DFT results

Calculations on aniline adsorbed on Cu2O(100) with a bridging OH density of 5.6 nm⁻², as a model of the native oxide on Cu (surface cell area 1.43 nm²) with transition-state theory on HSE06-D3(BJ)//r2SCAN+rVV10 (remark: not checked against measurements) yield an Arrhenius activation energy of molecular desorption at 250 °C of 0.86 eV, a lg(k_des/s⁻¹), molecular desorption, T = 150 °C of 7.2, a lg(k_des/s⁻¹), molecular desorption, T = 250 °C of 9.1, a lg(k_des/s⁻¹), molecular desorption, T = 350 °C of 10.5 and a lg(k_des/s⁻¹), molecular desorption, T = 450 °C of 11.4.
With DFT (r2SCAN), we obtain for the Au interstitial in monoclinic hafnia (net spin moment: 1 μB for charge +2, 0 μB for charge +1) (remark: one charge is never the lowest (negative U)) a mass-weighted atomic displacement between the relaxed +2 and +1 charge states of 13.56 amu^½ Å and a max. atomic displacement, +2/+1 of 0.89 angstrom.
With HISS, we obtain for S on a lattice site neighboring the H interstitial in diamond cubic silicon in Fd-3m (net spin moment: 0 μB for charge +1, 1 μB for charge 0) (remark: depends on the cell's size) a mass-weighted atomic displacement between the relaxed +1 and 0 charge states of 0.52 amu^½ Å and a max. atomic displacement, +1/0 of 0.03 angstrom.
Calculations on an O vacancy near the interface of amorphous Al2O3 on amorphous InGaZnO4 (1.2 Å into the amorphous Al2O3 from interface 1, at a site bonded to 2 Al + 1 Ga) with hybrid DFT (HSE06) (remark: one site in one model; a metastable level; includes a wider rearrangement of the stack; not converged with the cell's size; this method missed its lab check) yield a (+1/0) charge transition level above the VBM of amorphous InGaZnO4 of 2.37 eV, an E_CBM(a-InGaZnO4) − ε(+1/0) of 0.26 eV, a (+1/0) charge transition level above the VBM of amorphous Al2O3 of 2.02 eV and an E_CBM(a-Al2O3) − ε(+1/0) of 3.42 eV.
With DFT (r2SCAN), we obtain for an In atom (bonded to 5 O; to 6 O without the defect; 2.39 Å from the defect) at an O vacancy holding one H (charge +1; as H on metal; the missing O was bonded to 1 In and 3 Zn; nearest metals Zn at 1.9 Å, Zn at 1.9 Å, Zn at 1.9 Å, In at 2.4 Å and Zn at 3.4 Å) in amorphous mixed oxide of indium, gallium and zinc in the atomic proportions 1:1:4 (remark: such values missed their lab check, which had only other elements; a learned potential made the glass) a ¹¹⁵In nuclear quadrupole coupling constant (C_Q) of -395 MHz and a quadrupolar asymmetry parameter ηQ of 0.57.
With DFT (LDA), we obtain for NaCl-type AlN with 25% Zn and 12.5% V substitution on the cation sublattice (fully relaxed, single Al30Zn12V6N48 SQS) (remark: not checked against measurements) an a-axis length of 4.094 angstrom.
Calculations on gaseous FeOCl2 (name: dichlorooxoiron) with PBE0-D3(BJ)//ωB97X-D3(BJ) yield a relative electronic energy of the triplet (quintet = 0) of 0.27 eV.
Calculations on the reaction Zr(Cp)* → Zr(cyclo[CCHCHCHCH])* + H* on Si-terminated ZrSi2(021) (axes c < a < b) with optB88-vdW//rev-vdW-DF2 (remark: the same calculation in rev-vdW-DF2 missed its lab check) yield an activation energy from the adsorbed reactant of 1.83 eV.
With r2SCAN+rVV10, we obtain for the reaction Si-O + HCl → Si-Cl + H-O of one molecule with one Si-O bond in organosilicate glass (SiCOH) with CH3/Si = 1 (Si22C22O33H66 model) (representative site, bond length 1.61 Å, first shell of attacked Si: 3 O + 1 C, first shell of leaving O: 2 Si at 149° to the bond, transition-state value) (remark: the glass is a bond-switching model) a Bader charge on Si at the site of attack of 3.05 e, a Bader charge of the leaving oxygen of -1.51 e, a Bader charge on the Cl atom of the molecule of -0.75 e and a partial charge (Bader) on the transferred H of 0.65 e.
Calculations on the transition state of the gas-phase reaction Ru(cymene) + Si(OH)4 → RuH(OSi(OH)3)(cymene) (triplet path; second reactant: a molecular model of a silanol, in a model with no Si-H; surface modeled: silica; cymene: p-cymene) with ωB97X-D3(BJ) (remark: another of the model's groups binds in the highest saddle, which may lie too low) yield an absolute value of the imaginary frequency of 1251 cm-1, a Hirshfeld charge of the first reactant fragment of 0.23 e and a net spin population on the first reactant fragment of 1.82.
Calculations on a C atom (bonded to 3 H and Al; one of 2 alike) of intact adsorbed AlMe2Cl on a-Si3N4 surface at coverages of 4.3 nm⁻² for NH2 and 4.3 nm⁻² for NH (adsorbed at an areal density of 0.86/nm²) with PBEsol ΔSCF on r2SCAN+rVV10 geometries (remark: not checked against measurements; one small patch, and a learned potential made the glass; the surface is metastable, as it has a lower form) yield a C 1s core-electron binding energy shift (ΔCEBE) relative to C attached to 3 H and Al in an isolated (CH3)2AlCl molecule of -2.84 eV.
With transition-state theory on optB88-vdW//r2SCAN+rVV10 (no better than guessing on published processes), we obtain for the initial uptake of bis(tert-butylimido)bis(dimethylamido)molybdenum after the inhibitor butylphosphonic acid (100 Pa; a layer with a one-molecule gap in each cell wherever it stays) on clean TiN(100) vs. a-SiO2 with 4.1 OH/nm² (gas-phase precursor at a pressure of 10 Pa) (remark: r2SCAN+rVV10 missed its lab check on sticking probabilities; first steps on ideal surfaces, not a film's selectivity; one patch of a glass that a learned potential made; the slab has a lower form; this approach missed its lab check on selectivity; uptake on SiO2 is rough; uptake on TiN(100) may be too low) a base-10 logarithm of the TiN(100)-to-SiO2 uptake rate ratio at 150 °C of -53.4, a base-10 logarithm of the TiN(100)-to-SiO2 uptake rate ratio at 250 °C of -43.4 and a base-10 logarithm of the TiN(100)-to-SiO2 uptake rate ratio at 350 °C of -36.3.
With DFT (r2SCAN), we obtain for interstitial N diffusion in scandium trialuminide in Pm-3m (highest-energy TS for 3D migration, N coordination: 2 Al + 2 Sc) a d_min(N-Al) of 1.79 angstrom, a d_min(N-Sc) of 2.13 angstrom, a shortest distance from N to any Al site of the undistorted host lattice of 1.50 angstrom and a N jump distance of 1.89 angstrom.
With HSE06 on r2SCAN geometries, we obtain for β-phase Ga2O3 (C2/m) at a doping level of 1.6×10²¹ cm⁻³ (Zr substituting for 4.17% of the Ga atoms) (neutral dopant in a periodic supercell, site coordinated by 6 O, undoped r2SCAN lattice parameters, Cs site symmetry, without SOC) (remark: this method missed its lab check) a theoretical doping-induced band gap change between the host-like band edges of -0.023 eV.
With r2SCAN+rVV10//rev-vdW-DF2, we obtain for the dissociation of adsorbed MoOCl into adsorbed MoCl and O on Mo(110) (remark: this method puts whole depositions too far uphill) a reaction energy with each species adsorbed separately of -0.01 eV.
Calculations on the gas-phase reaction Si(NMe2)3(StBu) → Si(NMe2)3 + StBu with a collision-limit estimate on ωB97M-V//PBE0-D3(BJ) (remark: not checked against measurements) yield a log10 k∞ (s⁻¹), upper bound, 200 °C of -21.5, a log10 k∞ (s⁻¹), upper bound, 300 °C of -14.1 and a log10 k∞ (s⁻¹), upper bound, 400 °C of -8.9.
With transition-state theory on rev-vdW-DF2//r2SCAN+rVV10, we obtain for the reaction Ru(chd)(CO)3 → C9H7O3Ru* + H* (by C-H scission; Ru(chd)(CO)3 = tricarbonyl(1,3-cyclohexadiene)ruthenium) at a full inhibitor layer of acetic acid (bound by AcOH → C2H3O2* + ½ H2; 7.6 per nm²), less one molecule per cell, on Ru(0001) (clean surface) (1.57 nm² supercell, gas pressure 10 Pa) (remark: not checked against measurements; a product has no bond to the surface, and might desorb; with estimated vibrations) a log10(k_rev/s⁻¹) at 250 °C of 2.2.
With DFT (r2SCAN), we obtain for an O atom (bonded to 2 In and 1 Ga; 3.24 Å from the defect) at interstitial H (charge -1; as H on metal; nearest metals In at 1.8 Å, Zn at 2.0 Å, In at 2.8 Å, Ga at 2.9 Å and Zn at 3.2 Å) in amorphous mixed oxide of indium, gallium and zinc in the atomic proportions 1:3:2 (remark: not checked against measurements; a learned potential made the glass; usually not the lowest form at this charge; without the cell's charged background, about 0.2 eV higher per unit of positive charge; with the core hole its sign may differ) an initial-state ΔBE(O 1s) vs. the O mean in the defect-free film of 0.16 eV and an initial-state chemical shift of the O 1s XPS binding energy from the same atom's defect-free value of -0.04 eV.
Calculations on P on O's site in α-quartz SiO2 in P3221 (net spin 0 μB at charge +5 and 1 μB at charge +4) with DFT (r2SCAN) (remark: it has rearranged away from the named sites; an unsure charge correction) yield a mass-weighted atomic displacement between the relaxed +5 and +4 charge states of 5.60 amu^½ Å and a max. atomic displacement, +5/+4 of 0.61 angstrom.
With DFT (r2SCAN), we obtain for regular Al–O bond near the interface between amorphous InGa3Zn2O8 and amorphous Al2O3 on top of it (0.8 Å into the amorphous Al2O3 from interface 2, total charge 0, reaction: Al-O + H2 → Al-H + H-O) (remark: one path at one site in one model; not checked against measurements) an energy of the initial state with respect to the neutral site plus free H2 of 0.98 eV, a transition-state energy relative to the isolated neutral site and gas-phase H2 of 1.26 eV and a final-state energy on the reaction path, measured from the unreacted neutral site and isolated H2 of 1.11 eV.
Calculations on the vacancy in diamond (carbon) (net spin moment: 0 μB for charge +2, 1 μB for charge +1) with HISS (remark: such values missed their lab check) yield an emission FWHM at 0 K for electron capture in charge state +2 of 0.27 eV.
Calculations on a free-standing (110) slab of polar orthorhombic (Pca21) Hf0.5Zr0.5O2 with 8 cation layers (polar along c, Hf and Zr ordered in alternate layers, after adsorption of 4 H2O on each face of the 37 Å² cell) with r2SCAN+rVV10 (remark: not checked against measurements) yield an average bond length of 3-fold coordinated surface O of 2.09 angstrom, an average Bader charge of surface O_3c of -1.31 e, a mean metal–ligand bond length of surface OH species attached to 1 metal centre of 2.12 angstrom, a net Bader charge averaged over surface OH units each bonded to 1 metal ion of -0.69 e, a ⟨dM–OH⟩ for surface μ_2-OH of 2.19 angstrom and an average Bader charge of surface OH bonded to 2 cations of -0.70 e.
Calculations on the reaction Sn(OCH3)4* + 4 H* (on O) → Sn vacancy holding 4 H + Sn(OCH3)4(g) at a top Sn atom (originally bonded to 5 O) on adsorbate-free rutile-type SnO2(110) (1.29 nm² supercell) with r2SCAN+rVV10 (remark: not checked against measurements; a state may be metastable; sensitive to the slab's thickness) yield a desorption energy (E_des) of the etch product of 3.58 eV.
Calculations on zirconium–silicon divacancy in zirconium monosilicide in Cmcm with DFT (r2SCAN) (remark: this method missed its lab check on diffusion in compounds) yield a migration energy along a of 2.06 eV, a Qa (E_f + Em), stoichiometric crystal at 300 °C of 5.95 eV, an activation energy for migration along [001] of 2.06 eV and a defect formation energy plus migration barrier along the c axis, stoichiometric crystal at 300 °C of 5.95 eV.